According to HSE06 hybrid DFT, N on O's site next to N on O's site in InGaZnO4 (space group P2/m) (Ga and Zn ordered in rows, charge +3, spin 1/2, on the O site with 2 Ga and 2 Zn at a mean 1.99 Å and the O site with 1 Ga and 3 In at a mean 2.15 Å, about Cs symmetry, nucleus: In with 6 O at 2.10 to 2.40 Å and 1 N at 2.35 Å, 2.35 Å from the atom with the most spin) (remark: the isotropic part lacks core polarization) has a principal ¹¹⁵In hyperfine value (smallest in size) of 93.6 MHz, a principal ¹¹⁵In hyperfine value (middle in size) of 96.2 MHz and a principal ¹¹⁵In hyperfine value (largest in size) of 152 MHz.
According to HSE06 hybrid DFT, Mn on In's site in bixbyite In2O3 (space group Ia-3) (charge 0, spin 2, on the In site with 6 O at a mean 2.19 Å, about C2 symmetry, nucleus: In with 6 O at 2.14 to 2.20 Å, 3.39 Å from the atom with the most spin, mean of 2 alike) (remark: the isotropic part lacks core polarization) has a principal ¹¹⁵In hyperfine value (smallest in size) of 8.55 MHz, a principal ¹¹⁵In hyperfine value (middle in size) of 9.16 MHz and a principal ¹¹⁵In hyperfine value (largest in size) of 10.4 MHz.